Calculations on the Σ3 (111)[1-10] symmetric tilt CSL boundary in CsCl-type NiAl with Al substituted by Ta (replacing Al at the most compressed boundary site, coverage of one solute atom per 0.57 nm²) with r2SCAN (remark: not checked against measurements) yield a segregation energy from a substitutional site in bulk NiAl (negative if bound) of 0.11 eV.